Simulation summary

According to r2SCAN+rVV10, rhombohedral N1 Ta1 Te1 (#166) has a layer work function of 4.76 eV, a layer thickness between outermost nuclei of 6.70 Å, a layer strain when freed of 0.0 %, a layer spacing in the crystal of 10.40 Å and a shortest contact between layers of 4.22 Å.
At the r2SCAN+rVV10 level, monoclinic Cr1 Se3 Sn1 (#11) shows a layer work function of 5.44 eV, a layer thickness between outermost nuclei of 6.32 Å, a layer spacing in the crystal of 9.21 Å and a shortest contact between layers of 3.78 Å.
According to r2SCAN+rVV10, TiSe2 (R-3m) has a layer work function of 5.46 eV, a layer thickness between outermost nuclei of 3.04 Å, a layer strain when freed of 0.0 %, a layer spacing in the crystal of 6.28 Å and a shortest contact between layers of 3.82 Å.
At the r2SCAN+rVV10 level, rhombohedral P2 Sc1 Se6 (#146) shows a layer work function of 6.31 eV, a layer net moment of 1 μB per formula unit, a layer thickness between outermost nuclei of 3.50 Å, a layer strain when freed of 0.0 %, a layer spacing in the crystal of 6.69 Å and a shortest contact between layers of 3.82 Å.
According to r2SCAN+rVV10, TiSeS (P21/m) has a layer work function of 5.65 eV, a layer thickness between outermost nuclei of 3.10 Å, a layer strain when freed of 0.0 %, a layer spacing in the crystal of 5.97 Å and a shortest contact between layers of 3.55 Å.
At the r2SCAN+U+rVV10 level, monoclinic Cl4 Cu1 Mn1 (#10) shows a layer work function of 6.80 eV, a layer net moment of 4 μB per formula unit, a layer thickness between outermost nuclei of 2.96 Å, a layer strain when freed of 0.0 %, a layer spacing in the crystal of 5.79 Å and a shortest contact between layers of 3.55 Å.
According to r2SCAN+rVV10, rhombohedral Te2 Zr1 (#166) has a layer work function of 4.97 eV, a layer thickness between outermost nuclei of 3.53 Å, a layer strain when freed of 0.3 %, a layer spacing in the crystal of 6.98 Å and a shortest contact between layers of 4.14 Å.
At the r2SCAN+rVV10 level, Hf3NbS8 (R-3m) shows a layer work function of 5.53 eV, a layer net moment of 1 μB per formula unit, a layer thickness between outermost nuclei of 2.92 Å, a layer strain when freed of 0.0 %, a layer spacing in the crystal of 5.99 Å and a shortest contact between layers of 3.68 Å.
At the r2SCAN+rVV10 level, monoclinic Se4 Te1 V1 (#12) shows a layer work function of 5.54 eV, a layer net moment of 1.09 μB per formula unit, a layer thickness between outermost nuclei of 3.11 Å, a layer spacing in the crystal of 6.07 Å and a shortest contact between layers of 3.65 Å.
According to r2SCAN+rVV10, trigonal Cm2SiBr2 (#164) has a layer work function of 4.67 eV, a layer net moment of 14 μB per formula unit, a layer thickness between outermost nuclei of 6.84 Å, a layer strain when freed of 0.0 %, a layer spacing in the crystal of 9.89 Å and a shortest contact between layers of 3.90 Å.
According to r2SCAN+rVV10, CoCr3Te8 (C2/m) has a layer work function of 5.41 eV, a layer net moment of 7.58 μB per formula unit, a layer thickness between outermost nuclei of 3.39 Å, a layer strain when freed of -5.3 %, a layer spacing in the crystal of 5.92 Å and a shortest contact between layers of 3.64 Å.
According to r2SCAN+U+rVV10, GaVI4 (P2/m) has a layer work function of 4.90 eV, a layer net moment of 2.21 μB per formula unit, a layer thickness between outermost nuclei of 3.33 Å, a layer spacing in the crystal of 6.72 Å and a shortest contact between layers of 4.13 Å.
According to r2SCAN+rVV10, monoclinic Ir1 S8 Sn3 (#12) has a layer work function of 6.73 eV, a layer net moment of 1 μB per formula unit, a layer thickness between outermost nuclei of 3.01 Å, a layer spacing in the crystal of 5.43 Å and a shortest contact between layers of 3.21 Å.
At the r2SCAN+rVV10 level, monoclinic S6 Ti1 V2 (#12) shows a layer work function of 6.00 eV, a layer net moment of 2.07 μB per formula unit, a layer thickness between outermost nuclei of 2.91 Å, a layer strain when freed of 0.0 %, a layer spacing in the crystal of 5.97 Å and a shortest contact between layers of 3.59 Å.
According to r2SCAN+rVV10, Hf3NbSe8 (R-3m) has a layer work function of 5.28 eV, a layer net moment of 1 μB per formula unit, a layer thickness between outermost nuclei of 3.17 Å, a layer strain when freed of 0.0 %, a layer spacing in the crystal of 6.35 Å and a shortest contact between layers of 3.82 Å.
According to r2SCAN+rVV10, ScPu2Cl6 (C2/m) has a layer work function of 4.04 eV, a layer net moment of 13 μB per formula unit, a layer thickness between outermost nuclei of 4.04 Å, a layer strain when freed of 0.0 %, a layer spacing in the crystal of 6.34 Å and a shortest contact between layers of 3.56 Å.
According to r2SCAN+rVV10, monoclinic Ge1 Rh1 Te4 (#12) has a layer work function of 5.17 eV, a layer thickness between outermost nuclei of 3.26 Å, a layer spacing in the crystal of 5.50 Å and a shortest contact between layers of 3.33 Å.
According to r2SCAN+rVV10, monoclinic Se1 Te1 Ti1 (#11) has a layer work function of 5.13 eV, a layer thickness between outermost nuclei of 3.49 Å, a layer spacing in the crystal of 6.51 Å and a shortest contact between layers of 3.79 Å.